DFT results

GGA-PBEsol run on hafnium titanate (HfTiO4) (P-4m2, no. 115) (remark: doubtful) finished: harmonic average of the effective mass of holes over crystal directions = 1.120 m_0
GFN1-xTB (tight binding) run on W2SSe3 (P3m1, no. 156) finished: harmonic average of the effective mass of holes over crystal directions = 0.758 m_0
GGA-PBE run on NbWGe2Si2 (Cmmm, no. 65) finished: density = 8.785 g/cc, mean NN distance = 2.685 Å, lattice constant a = 4.685 Å, b-axis lattice constant = 8.221 Å, c-axis lattice parameter = 4.694 Å, average distance from Nb to its 10 nearest neighbors = 2.712 Å
HSEsol run on SnS2, sheet, two layers, parallel, S over Sn finished: electron affinity (EA) = 5.3 eV
MACE-MPA-0 (machine-learned potential) run on HfTiPdZn (P4/mmm, no. 123), (4+4) SL finished: E_form = -0.4 eV per atom
LDA run on K2ClBr (R-3m) finished: E_form = -2.1 eV per atom
GGA-PBEsol run on ZrSnSe2S2 (Cmmm), 3 + 3 superlattice finished: E_form = -0.8 eV per atom
r²SCAN run on bcc iron finished: density of states within about 0.4 eV of the Fermi energy = 0.661 states/eV per atom, spin polarization near the Fermi level = -65.46 %, maximum site-projected spin moment = 2.859 μB [measured: ordered moment 2.2 μB (for Fe, polarized neutron diffraction)]
PBE+D3(BJ) run on SnSeTe, 2D sheet, bilayer, parallel stacking, Te over Sn (remark: doubtful) finished: WF = 5.4 eV
GGA-PBEsol run on WTe2, sheet, two layers, turned 180°, Te over W finished: electron affinity (EA) = 3.7 eV
GGA-PBE run on BaSrZrSnO6 (Pmmm, no. 47), (1+1) SL finished: density = 6.052 g/cc, mean NN distance = 2.254 Å, lattice constant a = 4.194 Å, b-axis lattice constant = 5.886 Å, c-axis lattice parameter = 5.900 Å, average distance from Ba to its 12 nearest neighbors = 2.966 Å
LAK run on Ag2Cu4SnAu (P3m1, no. 156), (1+1) SL (remark: doubtful: it includes the strain energy of another functional's geometry) finished: E_form = 0.3 eV per atom